First-principles data

## gaseous C2H3Cl4Si2 (SMILES Cl[Si]1(Cl)[CH][Si](Cl)(Cl)C1)
ωB97M-V//ωB97X-D3(BJ) results
remark: not checked against measurements
adiabatic electron affinity EA_ad: 3.27 eV

## gaseous BMe2(O2CH), name: (formato)dimethylborane
r2SCAN-D4//ωB97X-D3(BJ) results
remark: not checked against measurements; the ion is at best metastable
adiabatic electron affinity EA_ad: -0.10 eV
anion VDE: 1.08 eV

## gaseous Si(NMe2), name: (dimethylamido)silicon
ωB97M-V//ωB97X-D3(BJ) results
remark: not checked against measurements; a ground state's spin is unsure
adiabatic electron affinity EA_ad: 0.05 eV
anion VDE: 0.24 eV

## gaseous ZrI3, name: zirconium triiodide
ωB97M-V//ωB97X-D3(BJ) results
remark: not checked against measurements; a ground state's spin is unsure
adiabatic electron affinity EA_ad: 1.91 eV

## gaseous AlH2(tBu), name: (tert-butyl)dihydridoaluminium
CCSD(T)//ωB97X-D3(BJ) results
remark: not checked against measurements
adiabatic electron affinity EA_ad: 0.41 eV
anion VDE: 1.04 eV

## gaseous CH3CCCH2
ωB97M-V//ωB97X-D3(BJ) results
remark: not checked against measurements
adiabatic electron affinity EA_ad: 0.65 eV

## gaseous InH3(NMe3), name: trihydrido(trimethylamine)indium
CCSD(T)//ωB97X-D3(BJ) results
remark: not checked against measurements; the ion is at best metastable; a dipole-bound anion wouldn't show in this basis
adiabatic electron affinity (AEA) with the anion as a loose complex of fragments: -0.27 eV

## gaseous MgCpH, name: (cyclopentadienyl)hydridomagnesium
ωB97M-V//ωB97X-D3(BJ) results
remark: not checked against measurements; more diffuse functions might bind the anion more; the ion is at best metastable
adiabatic electron affinity EA_ad: -0.29 eV
anion VDE: 0.12 eV

## gaseous TeHPh, name: hydrido(phenyl)tellurium
r2SCAN-D4//ωB97X-D3(BJ) results
remark: not checked against measurements; the ion is at best metastable
adiabatic electron affinity EA_ad: 0.13 eV
anion VDE: 0.73 eV

## gaseous SiH(AsH3), name: (arsine)hydridosilicon
ωB97M-V//ωB97X-D3(BJ) results
remark: not checked against measurements; a ground state's spin is unsure
adiabatic electron affinity EA_ad: 0.66 eV

## gaseous Si(iPr)Cl3, name: trichloro(isopropyl)silane
B2GP-PLYP-D3(BJ)//ωB97X-D3(BJ) results
adiabatic electron affinity EA_ad: 0.23 eV

## gaseous CuCl(thf), name: chloro(tetrahydrofuran)copper
PBE0-D3(BJ)//ωB97X-D3(BJ) results
remark: not checked against measurements
adiabatic electron affinity (AEA) with the anion as a loose complex of fragments: 0.31 eV
E(neutral) − E(anion) at the optimised anion geometry (weakly bound fragments): 1.76 eV